When F-43m InAs(110) on a Pm-3m RbCaF3(110) substrate is calculated with r²SCAN+rVV10 with HSE06 band edges, the valence offset (film less substrate) is 5.38 eV and the conduction offset (film less substrate) is -3.05 eV.

We ran r²SCAN+rVV10 on I-42d ZnGeAs2(101) on I-42d ZnSnP2(101), fit 3 (remark: not checked against measurements) and found that its valence offset (film less substrate) is 0.39 eV and its conduction offset (film less substrate) is -0.31 eV.

When I-42d CuAlTe2(001) on a P-4m2 CdZnTe2(001) [zincblende (100)] substrate is calculated with hybrid DFT (HSE06) (remark: not checked against measurements), the valence offset (film less substrate) is 0.36 eV and the conduction offset (film less substrate) is 0.94 eV.

When P-4m2 Si3Ge(112) [diamond structure (110)] on a P-4m2 AlInP2(112) [zincblende (110)] substrate is calculated with r²SCAN+rVV10 with dielectric-dependent hybrid r²SCAN band edges (remark: not checked against measurements), the valence offset (film less substrate) is 0.83 eV and the conduction offset (film less substrate) is -0.75 eV.